First-principles data

## SnMg2S3O (Cm), strained +5.4% in shear between [001] and [010]
r²SCAN results
remark: without LO-TO splitting
highest-frequency Γ mode without LO–TO splitting: 570 cm^-1